First-principles data

According to r2SCAN, SrAuZn2Si (Imm2) has a V/N of 19.8 Å^3/atom.
At the r²SCAN+rVV10 level, C18H13Cl2NO3 (P-1) shows a computed minimum vertical gap between the valence and conduction bands of 2.95 eV.
At the r2SCAN level, Ba2Gd2Si4O13 (C2/c) shows a 46 component of the elastic stiffness tensor in Voigt notation of -7.5 GPa.
According to r2SCAN, YbAl2Ge2 (P-3m1) has a 11 component of the elastic stiffness tensor in Voigt notation of 137 GPa, a 12 component of the elastic stiffness tensor in Voigt notation of 52.5 GPa, a 13 component of the elastic stiffness tensor in Voigt notation of 33.8 GPa, a 33 component of the elastic stiffness tensor in Voigt notation of 108 GPa, a 44 component of the elastic stiffness tensor in Voigt notation of 48.2 GPa and a 14 component of the elastic stiffness tensor in Voigt notation of 9.1 GPa.
According to r2SCAN, Zr3Co2AuAl3 (P-62m) has a volume scaling exponent of the magnetic moment of 1.91 and a modulus of hydrostatic compression of 140 GPa.
At the r2SCAN level, Co4Be3B (P4/mmm) shows an unscreened Drude ħω_p of 5.88 eV, a minimum unscreened plasma energy over polarizations of 3.93 eV, a ħω of the lowest plasmon of 17.55 eV, a solar absorptivity of the opaque material of 38 %, a fraction of daylight transmitted by a 10-nm-thick film of 26 % and a hyperbolic window width of 0.00 eV.
According to r2SCAN, CdMnGa4S8 (P-4) has a mean Bader basin volume V_Bader of Cd of 19.8 Å3, a mean Bader basin volume V_Bader of Mn of 14.3 Å3, a mean Bader basin volume V_Bader of Ga of 12.5 Å3 and a mean Bader basin volume V_Bader of S of 28.6 Å3.
According to r2SCAN, Sc4Ru3Pt (R-3m) has a real part of the dielectric function at 633 nm of -0.89 and an absorptive part ε2 of the complex permittivity for 633 nm light of 13.
According to r2SCAN, Y2AuIn3 (Pmm2) has a plasma energy of 4.19 eV, an rms band velocity at the Fermi level of 5.53 ×10⁵ m/s, a ρ0λ product of 16.7 ×10⁻¹⁶ Ω m², a ħω_p,min of 3.62 eV, a maximum plasma frequency of 4.97 eV and a product of resistivity and electron mean free path along the most favourable axis of 12.2 ×10⁻¹⁶ Ω m².
At the r²SCAN+U level, Ti2SnTaO8 (Cmmm) shows a modulus of the Ti atomic spin moment with SO coupling of 0.34 Bohr magnetons.
At the r2SCAN level, SrNi2Cu (R-3m) shows a lightness in the CIE L*a*b* color space of 78, an a* (CIELAB colour) of -2, a CIELAB yellow-blue coordinate b* of 3 and a CIELAB chroma of 4.
At the r²SCAN+U level, MnV2O4 (I4_1/a) shows an electron mass m* in the basal (ab) plane of 15 m₀.